DFT results

compound  space group  case  theory  remark  result
AlNbN2  R-3m  (11-20) surface, 4.3 Å film  GGA-PBEsol  -  electronic density of states near the Fermi level (within about 0.2 eV) 0.360 states/eV per atom
Pd  Fm-3m, No. 225  -  GGA-PBE  doubtful  electronic density of states near the Fermi level (within about 0.4 eV) 1.574 states/eV per atom
TiMoFe2  P4/mmm  (110) surface, 8.3 Å film  DFT-LDA  doubtful: it includes the strain energy of another functional's geometry  surface energy 2.7 J/m²
GaAl2PAs2  Cm  -  PET-OMAD-S (machine-learned potential)  -  isotropic shear modulus μ (Hill approximation) 37.79 GPa; Hill Young's modulus EH 96.26 GPa; Voigt-Reuss-Hill Poisson ratio ν_VRH 0.274; calculated Vickers hardness (empirical relation) 5.706 GPa
TaSiAs  P4/nmm, No. 129  (100) surface, 5.2 Å thick  GGA-PBEsol  -  electronic density of states near the Fermi level (within about 0.2 eV) 0.811 states/eV per atom
Cd2ZnTe3  Imm2  (100) surface, 4.5 Å film  SevenNet-0 (machine-learned potential)  -  surface energy 0.1 J/m²
Mo2WS3Se3  Cm, No. 8  -  PBE+D3(BJ)  -  formation enthalpy -0.8 eV atom⁻¹
Co2SrAs2  I4/mmm, No. 139  (101) surface, 7.5 Å thick  PET-OMat-S (machine-learned potential)  -  surface energy 0.8 J/m²
RhFeGe  P-62m, No. 189  -  GGA-PBEsol  -  cell volume per atom 14 Å³ per atom
IrCuAl2  Cmme  -  GGA-PBE  -  cell volume per atom 14 Å³ per atom
SnHfSi2O8  I-4m2, No. 119  neutral V_{Si} (site 2 of 2), relative to the pure elements, supercell of 36 atoms  RPBE  doubtful: it includes the strain energy of another functional's geometry  ΔEf 13.0 eV
Na2ClBr  R-3m  neutral Na interstitial, 28-atom cell  GGA-PBE  -  maximum atomic displacement in the host lattice 0.478 angstrom
ordered MoSeTe0.5S0.5  -  2D sheet  GGA-PBE  -  formation enthalpy -0.5 eV atom⁻¹
SnSSe  P3m1, No. 156  Al_{Sn} (next to 6 S), 1 of 8 replaced  DFT-LDA  -  energy of substitution -1.0 eV
Zn4CuCdMg2O8  Pm, No. 6  -  SevenNet-0 (machine-learned potential)  -  formation enthalpy -1.6 eV atom⁻¹
W6Ta  C2/m, No. 12  -  PET-MAD-S 1.6 (machine-learned potential)  -  bulk modulus B 220 GPa
ordered Sn0.5Si0.5O2  P2_12_12, No. 18  (010) surface, 4.9 Å thick  DFT-LDA  doubtful: it includes the strain energy of another functional's geometry  surface energy 1.0 J/m²
ordered In0.75Ga0.25As  Pm, No. 6  -  GGA-PBEsol  -  mean As–neighbor distance (4 nearest neighbors) 2.593 angstrom
BeGeAsP  Pm, No. 6  neutral V_{P} (next to 3 Be and 1 Ge), relative to the pure elements, supercell of 32 atoms  GGA-PBE  -  ΔEf 1.9 eV
ordered Cd0.4Zn0.6S0.8Te0.2  R3m, No. 160  -  Stillinger-Weber (force field)  -  isotropic shear modulus μ (Hill approximation) 34.69 GPa; Hill Young's modulus EH 91.99 GPa; elastic constant C11 152.8 GPa; elastic constant C12 71.87 GPa; elastic constant C13 57.34 GPa; elastic constant C33 122.6 GPa
MoW2Si6  -  slab cut parallel to the (001) plane, t_film ≈ 10 Å, surface ∥ parent {100}_tet, Hf replacing the outermost W  GGA-PBEsol  doubtful  electron work function 4.4 eV
Al2Nb3TiC2  P3m1, No. 156  B_{C} (next to 3 Nb and 3 Ti), 1 of 8 replaced  PET-OMat-S (machine-learned potential)  -  energy of substitution 0.9 eV
delafossite CuLaO2  R-3m, No. 166  neutral V_{Cu}, -1.5% biaxial epitaxial strain on (0001) (ordered-phase indexing), 28-atom simulation cell  GGA-PBE  -  avg. 1NN radial relaxation around the defect (+ outward, − inward) 0.174 angstrom; maximum atomic displacement in the host lattice 0.174 angstrom
GaIn2As3  Imm2, No. 44  (100) surface, 8.4 Å thick  HSEsol  -  conduction band minimum below the vacuum level 3.7 eV
FeScO3  R32, No. 155  -  GGA-PBE  not the ground state  formation enthalpy -2.3 eV atom⁻¹
ReMoNbS6  Cm, No. 8  -  PET-MAD-S 1.6+D3(BJ) (machine-learned potential)  -  cell volume per atom 18 Å³ per atom
ordered Mg0.5Zn0.5Se  R3m, No. 160  (11-20) surface, 6.1 Å thick  HSE06@PBE  -  conduction band minimum below the vacuum level 3.1 eV
NbO2  -  neutral V_{Nb} in a sheet, with +1% equibiaxial in-plane strain applied to a 36-atom cell  r²SCAN  doubtful  electron work function 6.8 eV
Ga2PSb  P3m1  (11-20) surface, 4.1 Å film  r²SCAN  -  conduction band minimum below the vacuum level 3.8 eV
CuNiCo  Imm2, No. 44  (010) surface, 9.0 Å thick  r²SCAN  -  electron work function 4.5 eV
MoTiN2O2  C2/m, No. 12  -  GGA-PBEsol  -  length of lattice vector a 12.69 angstrom; b-axis length 3.722 angstrom; c 6.592 angstrom; theoretical density 4.549 g/cm^3; average nearest-neighbour interatomic distance 1.846 angstrom; conventional unit cell angle β 107.1 degrees
Bi2Sb2Se3Te3  C2/m  sheet, 2 layers  r2SCAN+D4  -  ionization energy 5.2 eV